Simulation summary

At the HSE level, tetragonal Cd4SrO5 (I4/m) shows a computed lowest direct bandgap of 2.27 eV.

According to r2SCAN+rVV10, RbB2F7 (P21) has a computed lowest direct bandgap of 9.30 eV.

According to HSE, tetragonal W2PbRaO8 (I-4) has a computed lowest direct bandgap of 5.26 eV.

According to HSE, monoclinic potassium tetracyanoplatinate (P21/c) has a computed lowest direct bandgap of 5.14 eV, a computed E_g (with SOC) of 4.82 eV, a calculated density of 2.67 g/cc and a signed distance to the hull of all other phases (positive above) of -11 meV per atom.